MACE-MPA-0 (machine-learned potential) predicts that NbIr5 (P2/m, monoclinic) has a bulk elastic modulus of 360 GPa.

PET-MAD-S 1.6 (machine-learned potential) gives Zr4SiC2 (Cmcm, orthorhombic) a bulk elastic modulus of 147 GPa.

PET-OMat-S (machine-learned potential) predicts that SrAuAg (Pnma) has a bulk elastic modulus of 46 GPa.

MACE-MPA-0 (machine-learned potential) predicts that SrCaAuAg (F-43m) has a bulk elastic modulus of 33 GPa.

SevenNet-0 (machine-learned potential) gives MnIr3 (P63/mmc) (remark: not the ground state) a bulk elastic modulus of 240 GPa.

PET-OMAD-S (machine-learned potential) gives Ba2SeTe (Pmmn) a bulk elastic modulus of 34 GPa.

MEAM (force field) gives Mn2FeCo (I4/mmm, tetragonal) a bulk elastic modulus of 170 GPa.

PET-OMat-S (machine-learned potential) predicts that Sr4Pt2Pd (R-3m) has a bulk elastic modulus of 39 GPa.

r2SCAN predicts that PbCd3Se4 (I-42m, tetragonal) has a bulk elastic modulus of 46 GPa.

r2SCAN predicts that double perovskite Cs2NaYCl6 has a bulk elastic modulus of 22 GPa.

PET-MAD-S 1.6 (machine-learned potential) gives CsK2CdF5 (Immm, orthorhombic) a bulk elastic modulus of 39 GPa.

PET-OMAD-S (machine-learned potential) gives Sr2PdAg3Zn4 (P-4m2, tetragonal) a bulk elastic modulus of 62 GPa.

HSE06 gives FrK2AgAu2Bi2 (C2/m) a bulk elastic modulus of 17 GPa.

PET-OMat-S (machine-learned potential) gives ordered PbSnSe0.5Te1.5 (R-3m, rhombohedral) a bulk elastic modulus of 39 GPa.

SevenNet-l3i5 (machine-learned potential) gives Hf9Ta2NbO3 (P-3m1, trigonal) a bulk elastic modulus of 174 GPa.

MACE-MPA-0+D3(BJ) (machine-learned potential) gives Sc2Bi2Sb2Te9 (Cm, monoclinic) a bulk elastic modulus of 30 GPa.